Relaxed structures from a DFT study of an adlayer of TiCp on Si/Ti-terminated C54-TiSi2(131) (axes a < b < c)

They can include metastable forms and reference structures, such as a clean host or a free molecule. Learned potentials proposed many of the starting structures, and made any amorphous part.

A slab (C5H5Si80Ti41, net moment 1.1 μB), relaxed in rev-vdW-DF2 with the first 60 atoms held:
131
Lattice="15.1954 0 0 -5.8496 12.1247 0 0 0 27.5" pbc="T T F"
Si 11.738 0.119 6.04
Si 14.413 0.924 6
Ti 1.853 1.734 6.02
Si 4.489 2.544 6.04
Si 7.165 3.349 6
Ti 9.801 4.159 6.02
Si 12.437 4.969 6.04
Si -0.084 5.774 6
Ti 2.553 6.584 6.02
Si 5.189 7.394 6.04
Si 7.864 8.199 6
Ti 10.5 9.009 6.02
Si -2.059 9.819 6.04
Si 0.616 10.623 6
Ti 3.252 11.434 6.02
Si 3.791 0.17 6.575
Ti 6.427 0.98 6.595
Si 9.063 1.79 6.615
Si 11.738 2.595 6.575
Ti -0.821 3.405 6.595
Si 1.815 4.215 6.615
Si 4.49 5.019 6.575
Ti 7.126 5.83 6.595
Si 9.763 6.64 6.615
Si -2.758 7.444 6.575
Ti -0.122 8.255 6.595
Si 2.514 9.065 6.615
Si 5.189 9.869 6.575
Ti 7.826 10.679 6.595
Si -4.734 11.49 6.615
Si 10.264 0.332 8.302
Ti 12.9 1.142 8.322
Si 0.341 1.952 8.342
Si 3.016 2.757 8.302
Ti 5.652 3.567 8.322
Si 8.288 4.377 8.342
Si 10.963 5.181 8.302
Ti -1.596 5.992 8.322
Si 1.04 6.802 8.342
Si 3.715 7.606 8.302
Ti 6.351 8.417 8.322
Si 8.988 9.227 8.342
Si -3.533 10.031 8.302
Ti -0.897 10.842 8.322
Si 1.74 11.652 8.342
Ti 2.279 0.388 8.898
Si 4.915 1.198 8.918
Si 7.59 2.002 8.878
Ti 10.226 2.812 8.898
Si 12.862 3.623 8.918
Si 0.342 4.427 8.878
Ti 2.978 5.237 8.898
Si 5.614 6.048 8.918
Si 8.289 6.852 8.878
Ti 10.925 7.662 8.898
Si -1.634 8.473 8.918
Si 1.041 9.277 8.878
Ti 3.677 10.087 8.898
Si 6.313 10.898 8.918
Si 8.988 11.702 8.878
Si 11.396 1.374 10.646
Si 14.058 2.156 10.617
Si 6.806 4.581 10.621
Si -0.453 7.005 10.627
Si 7.493 9.428 10.626
Si 0.241 11.863 10.619
Ti 8.706 0.564 10.712
Ti 1.473 2.978 10.674
Si 4.116 3.8 10.673
Ti 9.426 5.399 10.681
Si 12.059 6.222 10.682
Ti 2.174 7.831 10.683
Si 4.812 8.658 10.698
Ti 10.121 10.248 10.674
Si -2.439 11.075 10.68
Si 3.445 1.448 11.174
Ti 6.074 2.22 11.228
Si 11.402 3.857 11.179
Ti -1.179 4.632 11.205
Si 4.142 6.295 11.178
Ti 6.771 7.055 11.218
Si -3.102 8.716 11.177
Ti -0.48 9.484 11.198
Si 4.846 11.157 11.208
Ti 7.483 11.907 11.191
Si 0.726 0.611 11.265
Si 8.681 3.042 11.283
Si 1.422 5.465 11.271
Si 9.361 7.886 11.28
Si 2.12 10.317 11.29
Si 10.083 1.557 12.863
Ti 12.547 2.37 12.883
Si 2.746 3.996 12.91
Ti 5.274 4.795 12.865
Si 10.702 6.416 12.895
Ti -1.983 7.233 12.892
Si 3.459 8.854 12.933
Ti 5.978 9.648 12.904
Si -3.794 11.262 12.9
Ti -1.287 12.076 12.874
Si -0.077 3.163 12.961
Si 7.873 5.584 12.979
Si 0.618 8.015 12.969
Si 8.567 10.427 12.96
Si 7.107 0.773 13.087
Ti 1.944 1.645 13.444
Ti 2.644 6.498 13.45
Ti 10.6 8.917 13.444
Si 0.655 10.484 13.434
Si 14.501 0.769 13.474
Si 4.598 2.381 13.493
Ti 9.9 4.037 13.471
Si 12.577 4.812 13.519
Si -0.025 5.628 13.483
Si 5.306 7.234 13.511
Si 7.937 8.049 13.493
Si -1.919 9.675 13.523
Ti 3.31 11.389 13.498
Si 6.092 12.088 13.521
Si 7.192 3.338 13.764
Ti 8.722 1.686 14.967
H 3.426 10.763 15.648
C 3.19 11.782 16.023
H 0.947 11.749 16.181
C 7.738 0.108 16.432
H 11.079 0.487 16.467
C 10 0.558 16.59
C 7.899 1.304 17.163
C 9.297 1.585 17.26
H 7.095 1.917 17.564
H 9.743 2.441 17.761

A slab (C5H5Si80Ti41, net moment 1.2 μB), relaxed in rev-vdW-DF2 with the first 60 atoms held:
131
Lattice="15.1954 0 0 -5.8496 12.1247 0 0 0 27.5" pbc="T T F"
Si 11.738 0.119 6.04
Si 14.413 0.924 6
Ti 1.853 1.734 6.02
Si 4.489 2.544 6.04
Si 7.165 3.349 6
Ti 9.801 4.159 6.02
Si 12.437 4.969 6.04
Si -0.084 5.774 6
Ti 2.553 6.584 6.02
Si 5.189 7.394 6.04
Si 7.864 8.199 6
Ti 10.5 9.009 6.02
Si -2.059 9.819 6.04
Si 0.616 10.623 6
Ti 3.252 11.434 6.02
Si 3.791 0.17 6.575
Ti 6.427 0.98 6.595
Si 9.063 1.79 6.615
Si 11.738 2.595 6.575
Ti -0.821 3.405 6.595
Si 1.815 4.215 6.615
Si 4.49 5.019 6.575
Ti 7.126 5.83 6.595
Si 9.763 6.64 6.615
Si -2.758 7.444 6.575
Ti -0.122 8.255 6.595
Si 2.514 9.065 6.615
Si 5.189 9.869 6.575
Ti 7.826 10.679 6.595
Si -4.734 11.49 6.615
Si 10.264 0.332 8.302
Ti 12.9 1.142 8.322
Si 0.341 1.952 8.342
Si 3.016 2.757 8.302
Ti 5.652 3.567 8.322
Si 8.288 4.377 8.342
Si 10.963 5.181 8.302
Ti -1.596 5.992 8.322
Si 1.04 6.802 8.342
Si 3.715 7.606 8.302
Ti 6.351 8.417 8.322
Si 8.988 9.227 8.342
Si -3.533 10.031 8.302
Ti -0.897 10.842 8.322
Si 1.74 11.652 8.342
Ti 2.279 0.388 8.898
Si 4.915 1.198 8.918
Si 7.59 2.002 8.878
Ti 10.226 2.812 8.898
Si 12.862 3.623 8.918
Si 0.342 4.427 8.878
Ti 2.978 5.237 8.898
Si 5.614 6.048 8.918
Si 8.289 6.852 8.878
Ti 10.925 7.662 8.898
Si -1.634 8.473 8.918
Si 1.041 9.277 8.878
Ti 3.677 10.087 8.898
Si 6.313 10.898 8.918
Si 8.988 11.702 8.878
Si 14.049 2.157 10.629
Si 6.79 4.582 10.614
Si 12.094 6.228 10.644
Si -0.428 7.004 10.605
Si 7.505 9.43 10.618
Si 0.249 11.855 10.627
Ti 8.725 0.557 10.68
Si 11.371 1.388 10.694
Ti 1.477 2.973 10.677
Si 4.115 3.798 10.68
Ti 9.413 5.41 10.695
Ti 2.178 7.827 10.669
Si 4.817 8.652 10.674
Ti 10.12 10.257 10.684
Si -2.44 11.075 10.693
Si 3.448 1.44 11.181
Ti 6.073 2.207 11.207
Si 11.393 3.892 11.211
Ti -1.171 4.638 11.212
Si 4.148 6.293 11.171
Ti 6.771 7.062 11.213
Si -3.103 8.716 11.185
Ti -0.476 9.48 11.2
Si 4.844 11.151 11.172
Ti 7.474 11.904 11.217
Si 0.726 0.609 11.286
Si 8.666 3.044 11.28
Si 1.425 5.461 11.271
Si 9.388 7.888 11.287
Si 2.123 10.315 11.266
Si 10.012 1.574 12.91
Ti 12.53 2.388 12.904
Si 2.762 3.99 12.903
Ti 5.275 4.806 12.883
Si 10.769 6.411 12.923
Ti -1.935 7.223 12.852
Si 3.443 8.849 12.909
Ti 5.961 9.664 12.861
Ti -1.275 12.085 12.889
Si 7.179 0.736 12.963
Si -0.066 3.158 12.966
Si 7.835 5.604 13.04
Si 0.637 8.014 12.95
Si 8.57 10.433 12.993
Si -3.796 11.255 12.961
Ti 2.647 6.496 13.445
Ti 3.354 11.35 13.448
Si 14.48 0.775 13.496
Ti 1.961 1.641 13.452
Si 4.627 2.403 13.522
Si 7.22 3.208 13.474
Ti 9.866 4.107 13.483
Si 0.003 5.631 13.486
Si 5.288 7.246 13.489
Ti 10.595 8.869 13.488
Si -1.919 9.664 13.508
Si 0.672 10.477 13.483
Si 6.028 12.095 13.521
Si 12.6 4.833 13.558
Si 7.846 8.118 13.588
Ti 9.317 6.663 15.018
H -4.324 9.402 15.598
H -2.993 7.077 16.033
C 10.43 8.457 15.986
C 11.184 7.292 16.348
C 9.153 8.364 16.634
H 8.362 9.108 16.583
C 10.356 6.458 17.131
C 9.102 7.123 17.31
H 10.629 5.486 17.534
H 8.249 6.732 17.861

A slab (C5H5Si80Ti41), relaxed in rev-vdW-DF2 with the first 60 atoms held:
131
Lattice="15.1954 0 0 -5.8496 12.1247 0 0 0 27.5" pbc="T T F"
Si 11.738 0.119 6.04
Si 14.413 0.924 6
Ti 1.853 1.734 6.02
Si 4.489 2.544 6.04
Si 7.165 3.349 6
Ti 9.801 4.159 6.02
Si 12.437 4.969 6.04
Si -0.084 5.774 6
Ti 2.553 6.584 6.02
Si 5.189 7.394 6.04
Si 7.864 8.199 6
Ti 10.5 9.009 6.02
Si -2.059 9.819 6.04
Si 0.616 10.623 6
Ti 3.252 11.434 6.02
Si 3.791 0.17 6.575
Ti 6.427 0.98 6.595
Si 9.063 1.79 6.615
Si 11.738 2.595 6.575
Ti -0.821 3.405 6.595
Si 1.815 4.215 6.615
Si 4.49 5.019 6.575
Ti 7.126 5.83 6.595
Si 9.763 6.64 6.615
Si -2.758 7.444 6.575
Ti -0.122 8.255 6.595
Si 2.514 9.065 6.615
Si 5.189 9.869 6.575
Ti 7.826 10.679 6.595
Si -4.734 11.49 6.615
Si 10.264 0.332 8.302
Ti 12.9 1.142 8.322
Si 0.341 1.952 8.342
Si 3.016 2.757 8.302
Ti 5.652 3.567 8.322
Si 8.288 4.377 8.342
Si 10.963 5.181 8.302
Ti -1.596 5.992 8.322
Si 1.04 6.802 8.342
Si 3.715 7.606 8.302
Ti 6.351 8.417 8.322
Si 8.988 9.227 8.342
Si -3.533 10.031 8.302
Ti -0.897 10.842 8.322
Si 1.74 11.652 8.342
Ti 2.279 0.388 8.898
Si 4.915 1.198 8.918
Si 7.59 2.002 8.878
Ti 10.226 2.812 8.898
Si 12.862 3.623 8.918
Si 0.342 4.427 8.878
Ti 2.978 5.237 8.898
Si 5.614 6.048 8.918
Si 8.289 6.852 8.878
Ti 10.925 7.662 8.898
Si -1.634 8.473 8.918
Si 1.041 9.277 8.878
Ti 3.677 10.087 8.898
Si 6.313 10.898 8.918
Si 8.988 11.702 8.878
Si 14.047 2.167 10.59
Ti 1.525 2.962 10.624
Si 6.787 4.582 10.62
Si -0.449 6.99 10.627
Si 7.499 9.453 10.637
Si 0.245 11.845 10.624
Ti 8.723 0.548 10.665
Si 11.359 1.38 10.689
Si 4.129 3.8 10.677
Ti 9.404 5.408 10.687
Si 12.05 6.222 10.694
Ti 2.177 7.82 10.682
Si 4.823 8.659 10.679
Ti 10.124 10.254 10.692
Si -2.43 11.063 10.684
Si 3.467 1.425 11.192
Ti 6.075 2.2 11.198
Si 8.648 3.034 11.247
Si 11.356 3.874 11.189
Si 4.166 6.292 11.151
Ti 6.768 7.069 11.187
Si -3.096 8.696 11.205
Ti -0.475 9.471 11.217
Si 4.845 11.148 11.179
Ti 7.474 11.925 11.248
Si 0.726 0.622 11.285
Ti -1.203 4.64 11.321
Si 1.413 5.448 11.291
Si 9.364 7.902 11.251
Si 2.118 10.312 11.268
Si 0.089 3.025 12.743
Si 7.171 0.72 12.938
Si 9.977 1.568 12.896
Ti 12.53 2.374 12.868
Si 2.78 3.972 12.896
Ti 5.264 4.809 12.885
Ti -1.959 7.173 12.905
Si 3.458 8.857 12.886
Ti 5.975 9.674 12.895
Si -3.776 11.263 12.901
Ti -1.265 12.053 12.906
Si 7.823 5.609 12.957
Si 10.605 6.44 12.963
Si 0.647 8.032 12.991
Si 8.586 10.472 13.001
Ti 9.786 4.056 13.426
Ti 2.721 6.498 13.403
Ti 3.341 11.346 13.447
Ti 1.992 1.625 13.474
Si 4.654 2.383 13.524
Si 7.206 3.19 13.463
Si 12.27 4.814 13.534
Si 0.206 5.737 13.54
Si 5.357 7.257 13.51
Si 7.926 8.07 13.463
Ti 10.586 8.931 13.459
Si -1.924 9.62 13.522
Si 0.696 10.473 13.501
Si 5.972 12.112 13.502
Si 14.499 0.842 13.628
Ti -0.974 3.916 14.792
H 1.073 2.624 16.667
C 0.156 3.209 16.715
H 13.749 1.638 16.758
C -1.169 2.688 16.792
C 0.072 4.63 16.776
H 0.908 5.322 16.765
C 13.133 3.782 16.902
C -1.301 4.982 16.888
H -1.697 5.993 16.937
H 12.05 3.716 16.964

A slab (C5H5Si80Ti41), relaxed in rev-vdW-DF2 with the first 60 atoms held:
131
Lattice="15.1954 0 0 -5.8496 12.1247 0 0 0 27.5" pbc="T T F"
Si 11.738 0.119 6.04
Si 14.413 0.924 6
Ti 1.853 1.734 6.02
Si 4.489 2.544 6.04
Si 7.165 3.349 6
Ti 9.801 4.159 6.02
Si 12.437 4.969 6.04
Si -0.084 5.774 6
Ti 2.553 6.584 6.02
Si 5.189 7.394 6.04
Si 7.864 8.199 6
Ti 10.5 9.009 6.02
Si -2.059 9.819 6.04
Si 0.616 10.623 6
Ti 3.252 11.434 6.02
Si 3.791 0.17 6.575
Ti 6.427 0.98 6.595
Si 9.063 1.79 6.615
Si 11.738 2.595 6.575
Ti -0.821 3.405 6.595
Si 1.815 4.215 6.615
Si 4.49 5.019 6.575
Ti 7.126 5.83 6.595
Si 9.763 6.64 6.615
Si -2.758 7.444 6.575
Ti -0.122 8.255 6.595
Si 2.514 9.065 6.615
Si 5.189 9.869 6.575
Ti 7.826 10.679 6.595
Si -4.734 11.49 6.615
Si 10.264 0.332 8.302
Ti 12.9 1.142 8.322
Si 0.341 1.952 8.342
Si 3.016 2.757 8.302
Ti 5.652 3.567 8.322
Si 8.288 4.377 8.342
Si 10.963 5.181 8.302
Ti -1.596 5.992 8.322
Si 1.04 6.802 8.342
Si 3.715 7.606 8.302
Ti 6.351 8.417 8.322
Si 8.988 9.227 8.342
Si -3.533 10.031 8.302
Ti -0.897 10.842 8.322
Si 1.74 11.652 8.342
Ti 2.279 0.388 8.898
Si 4.915 1.198 8.918
Si 7.59 2.002 8.878
Ti 10.226 2.812 8.898
Si 12.862 3.623 8.918
Si 0.342 4.427 8.878
Ti 2.978 5.237 8.898
Si 5.614 6.048 8.918
Si 8.289 6.852 8.878
Ti 10.925 7.662 8.898
Si -1.634 8.473 8.918
Si 1.041 9.277 8.878
Ti 3.677 10.087 8.898
Si 6.313 10.898 8.918
Si 8.988 11.702 8.878
Si 14.041 2.154 10.616
Si 6.8 4.59 10.63
Si -0.451 7 10.633
Si 7.482 9.422 10.555
Ti 10.185 10.239 10.592
Si 0.255 11.858 10.629
Ti 8.724 0.556 10.694
Si 11.35 1.389 10.687
Ti 1.463 2.962 10.699
Si 4.116 3.801 10.685
Ti 9.419 5.411 10.693
Si 12.069 6.227 10.695
Ti 2.172 7.824 10.679
Si 4.809 8.656 10.688
Si -2.414 11.076 10.681
Si 3.452 1.441 11.171
Ti 6.072 2.209 11.212
Si 11.392 3.874 11.184
Ti -1.176 4.623 11.228
Si 4.148 6.292 11.18
Si -3.089 8.712 11.215
Ti -0.466 9.48 11.211
Si 4.84 11.146 11.184
Ti 7.439 11.924 11.174
Si 0.697 0.595 11.29
Si 8.67 3.044 11.292
Si 1.413 5.455 11.277
Ti 6.777 7.072 11.264
Si 9.384 7.9 11.284
Si 2.125 10.314 11.265
Si 8.712 10.362 12.603
Si 10.024 1.553 12.927
Ti 12.51 2.371 12.879
Si 2.763 3.993 12.898
Ti 5.278 4.809 12.901
Si 10.697 6.447 12.946
Ti -1.962 7.219 12.916
Si 3.427 8.858 12.932
Ti 6.011 9.644 12.862
Si -3.764 11.27 12.884
Ti -1.268 12.084 12.883
Si 7.176 0.739 12.976
Si -0.089 3.123 13.009
Si 7.909 5.603 13.017
Si 0.621 8.005 12.967
Ti 1.964 1.644 13.433
Ti 9.914 4.067 13.448
Ti 2.638 6.496 13.443
Si 4.626 2.401 13.523
Si 7.237 3.21 13.487
Si 12.569 4.815 13.52
Si -0.003 5.616 13.485
Si 5.229 7.26 13.487
Ti 10.568 8.974 13.532
Si -1.901 9.679 13.523
Si 0.688 10.481 13.488
Ti 3.347 11.345 13.461
Si 14.409 0.632 13.565
Si 7.913 8.057 13.557
Si 6.099 12.032 13.614
Ti 8.111 10.262 14.915
H -4.105 9.338 15.667
C 10.09 9.702 15.984
H -4.751 11.914 16.101
C 9.822 11.061 16.357
H 8.991 7.809 16.51
C 9.057 8.892 16.567
C 8.618 11.094 17.092
C 8.141 9.755 17.214
H 8.127 11.986 17.475
H 7.218 9.449 17.703

A slab (C5H5Si80Ti41), relaxed in rev-vdW-DF2 with the first 60 atoms held:
131
Lattice="15.1954 0 0 -5.8496 12.1247 0 0 0 27.5" pbc="T T F"
Si 11.738 0.119 6.04
Si 14.413 0.924 6
Ti 1.853 1.734 6.02
Si 4.489 2.544 6.04
Si 7.165 3.349 6
Ti 9.801 4.159 6.02
Si 12.437 4.969 6.04
Si -0.084 5.774 6
Ti 2.553 6.584 6.02
Si 5.189 7.394 6.04
Si 7.864 8.199 6
Ti 10.5 9.009 6.02
Si -2.059 9.819 6.04
Si 0.616 10.623 6
Ti 3.252 11.434 6.02
Si 3.791 0.17 6.575
Ti 6.427 0.98 6.595
Si 9.063 1.79 6.615
Si 11.738 2.595 6.575
Ti -0.821 3.405 6.595
Si 1.815 4.215 6.615
Si 4.49 5.019 6.575
Ti 7.126 5.83 6.595
Si 9.763 6.64 6.615
Si -2.758 7.444 6.575
Ti -0.122 8.255 6.595
Si 2.514 9.065 6.615
Si 5.189 9.869 6.575
Ti 7.826 10.679 6.595
Si -4.734 11.49 6.615
Si 10.264 0.332 8.302
Ti 12.9 1.142 8.322
Si 0.341 1.952 8.342
Si 3.016 2.757 8.302
Ti 5.652 3.567 8.322
Si 8.288 4.377 8.342
Si 10.963 5.181 8.302
Ti -1.596 5.992 8.322
Si 1.04 6.802 8.342
Si 3.715 7.606 8.302
Ti 6.351 8.417 8.322
Si 8.988 9.227 8.342
Si -3.533 10.031 8.302
Ti -0.897 10.842 8.322
Si 1.74 11.652 8.342
Ti 2.279 0.388 8.898
Si 4.915 1.198 8.918
Si 7.59 2.002 8.878
Ti 10.226 2.812 8.898
Si 12.862 3.623 8.918
Si 0.342 4.427 8.878
Ti 2.978 5.237 8.898
Si 5.614 6.048 8.918
Si 8.289 6.852 8.878
Ti 10.925 7.662 8.898
Si -1.634 8.473 8.918
Si 1.041 9.277 8.878
Ti 3.677 10.087 8.898
Si 6.313 10.898 8.918
Si 8.988 11.702 8.878
Si 14.042 2.145 10.624
Si 6.799 4.592 10.59
Ti 9.472 5.387 10.625
Si -0.461 7.007 10.62
Si 7.498 9.415 10.628
Si 0.251 11.877 10.637
Ti 8.726 0.554 10.692
Si 11.366 1.364 10.683
Ti 1.475 2.973 10.665
Si 4.112 3.805 10.69
Si 12.076 6.225 10.678
Ti 2.156 7.833 10.687
Si 4.802 8.647 10.695
Ti 10.125 10.245 10.681
Si -2.425 11.084 10.679
Si 3.447 1.448 11.179
Ti 6.076 2.225 11.246
Si 11.414 3.85 11.192
Ti -1.173 4.625 11.198
Si 1.4 5.459 11.247
Si 4.108 6.299 11.189
Si -3.082 8.717 11.152
Ti -0.48 9.494 11.187
Si 4.851 11.121 11.205
Ti 7.472 11.897 11.217
Si 0.72 0.613 11.268
Si 8.672 3.047 11.285
Ti 6.745 7.065 11.323
Si 9.361 7.873 11.291
Si 2.116 10.327 11.251
Si 8.034 5.447 12.746
Si 10.021 1.563 12.902
Ti 12.532 2.354 12.905
Si -0.077 3.146 12.938
Si 2.729 3.993 12.896
Ti 5.282 4.799 12.869
Si 10.728 6.397 12.895
Ti -1.985 7.234 12.885
Ti 5.989 9.598 12.906
Si -3.79 11.282 12.885
Ti -1.273 12.098 12.895
Si 7.187 0.773 13
Si 0.575 8.034 12.957
Si 3.356 8.865 12.962
Si 8.597 10.46 12.989
Ti 1.943 1.647 13.447
Ti 2.537 6.48 13.426
Ti 10.668 8.924 13.403
Si 14.492 0.774 13.501
Si 4.575 2.412 13.502
Ti 9.941 4.05 13.473
Si 12.602 4.808 13.524
Si -0.042 5.615 13.462
Si 5.021 7.239 13.534
Si 8.154 8.168 13.539
Si -1.891 9.683 13.51
Si 0.678 10.496 13.463
Ti 3.338 11.356 13.46
Si 6.023 12.046 13.522
Si 7.247 3.264 13.63
Ti 6.976 6.353 14.793
H 8.684 4.655 16.676
C 7.931 5.439 16.725
H 6.009 4.278 16.768
C 6.519 5.237 16.791
C 8.177 6.838 16.785
H 9.152 7.316 16.75
C 5.905 6.513 16.896
C 6.926 7.5 16.886
H 6.776 8.576 16.922
H 4.837 6.705 16.963

A slab (C10H10Si80Ti42, net moment 0.9 μB), relaxed in rev-vdW-DF2 with the first 60 atoms held:
142
Lattice="15.1954 0 0 -5.8496 12.1247 0 0 0 27.5" pbc="T T F"
Si 11.738 0.119 6.04
Si 14.413 0.924 6
Ti 1.853 1.734 6.02
Si 4.489 2.544 6.04
Si 7.165 3.349 6
Ti 9.801 4.159 6.02
Si 12.437 4.969 6.04
Si -0.084 5.774 6
Ti 2.553 6.584 6.02
Si 5.189 7.394 6.04
Si 7.864 8.199 6
Ti 10.5 9.009 6.02
Si -2.059 9.819 6.04
Si 0.616 10.623 6
Ti 3.252 11.434 6.02
Si 3.791 0.17 6.575
Ti 6.427 0.98 6.595
Si 9.063 1.79 6.615
Si 11.738 2.595 6.575
Ti -0.821 3.405 6.595
Si 1.815 4.215 6.615
Si 4.49 5.019 6.575
Ti 7.126 5.83 6.595
Si 9.763 6.64 6.615
Si -2.758 7.444 6.575
Ti -0.122 8.255 6.595
Si 2.514 9.065 6.615
Si 5.189 9.869 6.575
Ti 7.826 10.679 6.595
Si -4.734 11.49 6.615
Si 10.264 0.332 8.302
Ti 12.9 1.142 8.322
Si 0.341 1.952 8.342
Si 3.016 2.757 8.302
Ti 5.652 3.567 8.322
Si 8.288 4.377 8.342
Si 10.963 5.181 8.302
Ti -1.596 5.992 8.322
Si 1.04 6.802 8.342
Si 3.715 7.606 8.302
Ti 6.351 8.417 8.322
Si 8.988 9.227 8.342
Si -3.533 10.031 8.302
Ti -0.897 10.842 8.322
Si 1.74 11.652 8.342
Ti 2.279 0.388 8.898
Si 4.915 1.198 8.918
Si 7.59 2.002 8.878
Ti 10.226 2.812 8.898
Si 12.862 3.623 8.918
Si 0.342 4.427 8.878
Ti 2.978 5.237 8.898
Si 5.614 6.048 8.918
Si 8.289 6.852 8.878
Ti 10.925 7.662 8.898
Si -1.634 8.473 8.918
Si 1.041 9.277 8.878
Ti 3.677 10.087 8.898
Si 6.313 10.898 8.918
Si 8.988 11.702 8.878
Si 14.05 2.152 10.624
Si 6.786 4.582 10.619
Si -0.439 7.003 10.613
Si 7.498 9.436 10.607
Si -2.411 11.064 10.644
Si 0.258 11.851 10.618
Ti 8.721 0.555 10.677
Si 11.355 1.381 10.691
Ti 1.478 2.969 10.675
Si 4.103 3.792 10.68
Ti 9.406 5.418 10.724
Si 12.088 6.232 10.663
Ti 2.175 7.825 10.669
Si 4.814 8.645 10.674
Ti 10.11 10.259 10.7
Si 3.453 1.423 11.172
Ti 6.064 2.205 11.193
Si 11.394 3.882 11.195
Ti -1.165 4.633 11.198
Si 4.144 6.292 11.172
Ti 6.774 7.066 11.224
Si -3.108 8.717 11.21
Ti -0.471 9.479 11.193
Si 4.839 11.148 11.177
Ti 7.47 11.916 11.241
Si 0.728 0.61 11.277
Si 8.671 3.038 11.282
Si 1.421 5.458 11.269
Si 9.376 7.903 11.316
Si 2.127 10.31 11.263
Si -3.725 11.241 12.846
Ti 12.524 2.367 12.882
Si 2.751 3.983 12.896
Ti 5.254 4.794 12.876
Si 10.776 6.435 12.933
Ti -1.938 7.214 12.887
Si 3.45 8.837 12.908
Ti 5.971 9.641 12.856
Ti -1.261 12.065 12.884
Si 7.163 0.737 12.965
Si 9.991 1.583 12.957
Si -0.081 3.156 12.974
Si 0.624 8.002 12.955
Si 7.797 5.595 13.073
Si 8.52 10.473 13.095
Si 7.183 3.187 13.439
Ti 2.646 6.486 13.441
Ti 3.336 11.341 13.447
Ti 1.953 1.605 13.462
Si 4.631 2.384 13.521
Ti 9.863 4.12 13.48
Si 12.627 4.808 13.501
Si 0.006 5.612 13.485
Si 5.295 7.228 13.503
Ti 10.576 8.933 13.538
Si -1.856 9.652 13.519
Si 0.695 10.466 13.476
Si 5.971 12.073 13.487
Si 7.862 8.095 13.604
Si 14.44 0.911 13.766
Ti 9.349 6.508 15.022
Ti -5.036 11.419 14.976
H 9.907 3.429 15.544
H 10.654 8.394 15.55
C 9.69 4.442 15.954
C 10.42 9.436 15.959
H 7.447 4.423 16.137
H 8.171 9.484 16.13
C 8.396 4.883 16.405
H 11.744 5.219 16.433
C 9.134 9.906 16.413
H -2.706 10.177 16.43
C 10.667 5.295 16.57
C -3.781 10.271 16.578
C 8.579 6.03 17.209
C 9.344 11.062 17.198
C 9.982 6.283 17.308
C -4.447 11.288 17.297
H 8.565 11.687 17.63
H 7.79 6.626 17.663
H 10.441 7.109 17.848
H -3.969 12.11 17.827
